With HSE06, we obtain for the Cl_O–Fe_Ga complex in β-Ga2O3 (global-minimum configuration found for each charge state) (remark: the supercell may bias an open shell's anisotropy; not checked against measurements) a hydrostatic strain-induced shift in formation energy for charge state q = 0 at ΔV/V = -1.5% of 234 meV, a hydrostatic strain-induced shift in formation energy for charge state q = 0 at ΔV/V = +1.5% of -229 meV, a change in defect formation energy at -2% biaxial strain in the (001) plane for charge state 0 of 374 meV, a change in defect formation energy at +2% biaxial strain in the (001) plane for charge state 0 of -358 meV, a change in defect formation energy at -1% strain under uniaxial stress along [100], charge state 0 of 30 meV and a change in defect formation energy at +1% strain under uniaxial stress along [100], charge state 0 of -29 meV.
With HSE06, we obtain for Ca on Ga's site next to Fe on Ga's site in wurtzite GaN (P63mc) (in its lowest form at each charge) (remark: not checked against measurements) a hydrostatic strain-induced shift in formation energy for charge state q = 0 at ΔV/V = -1.5% of 196 meV, a hydrostatic strain-induced shift in formation energy for charge state q = 0 at ΔV/V = +1.5% of -195 meV, a change in defect formation energy at -2% biaxial strain in the (001) plane for charge state 0 of 452 meV, a change in defect formation energy at +2% biaxial strain in the (001) plane for charge state 0 of -549 meV, a formation energy at -1% strain under [100] uniaxial stress relative to the unstrained crystal, charge state 0, energetically most favourable orientation of 78 meV and a formation energy at +1% strain under [100] uniaxial stress relative to the unstrained crystal, charge state 0, energetically most favourable orientation of -94 meV.